Simulation summary

near-interface N_O in an a-HfO₂/a-SiO₂ stack (1.3 Å into the amorphous HfO2 from interface 1, at a site bonded to 3 Hf) was studied in HISS (remark: one site in one model; includes a wider rearrangement of the stack; not converged with the cell's size; an unsure charge correction; the same calculation in HSE06 missed its lab check), where its trap energy ET − EV for the +5/+2 transition, with respect to the a-HfO₂ valence band equals 2.08 eV. extra O atom at an interstitial site near the amorphous HfO₂/amorphous Al₂O₃ interface (3.2 Å into the amorphous HfO2 from interface 2, bonded to 1 Al + 1 Hf + 1 O at charge +2, bonded to 1 Al + 2 Hf at charge -2) was studied in DFT (r2SCAN) (remark: one site in one model; a metastable level in HSE06; the glass itself may hold the carrier; its depth differs with its charge; the same calculation in HSE06 missed its lab check), where its trap energy ET − EV for the -1/-2 transition, with respect to the a-HfO₂ valence band equals 0.65 eV.